Calculated properties

| Formula | Symmetry | System | measured | Method | Remark | Theoretical band gap [eV] |
|---|---|---|---|---|---|---|
| Cr1 Mo1 O8 Sm2 | I-4m2 | ε_[001] = +1.5%, uniaxial | - | hybrid DFT (HSE06) | doubtful | 0.6 |
| Ni1 O2 Y1 | P4/mmm | using the LaNiO2 cell parameters | - | DFT (r2SCAN) | - | 0.0 |
| C18H4F4N4S4 | P-1 | external pressure of 2 GPa | - | r2SCAN+rVV10 | - | 1.0 |
| BaSrNb4O12 | P2/m | - | Ba0.5Sr0.5Nb2O6 (alloy, P4bm): band gap 3.4 eV (indirect, with tail to 2.6 eV, photoelectrolysis quantum efficiency) | hybrid DFT (HSE06) | - | 4.1 |
| MgHg2S3 | Cc | -1.2% uniaxial strain along [010] | - | CAM-B3LYP | - | 4.2 |
| Ca2 Lu1 O6 Ru1 | C2/m | - | - | hybrid DFT (HSE06) | - | 2.1 |
| C2H2N2S | Pnma | at 4 GPa | - | r2SCAN+D3(BJ) | - | 2.2 |
| Ag1 Pd3 Sc2 | P4mm | - | - | r2SCAN+rVV10 | - | 0.0 |
| Ag1 H1 S1 | Pmc2_1 | - | - | GLLB-SC | - | 2.1 |
| MoPtTi | Cmmm | - | - | HISS+SOC | - | 0.0 |
| Sc4 Te3 Ti1 | Pm-3m | - | - | DFT-PBEsol | - | 0.0 |
| Al1 Ir1 Rh1 Ti1 | I-4m2 | - | - | r2SCAN+SOC | - | 0.0 |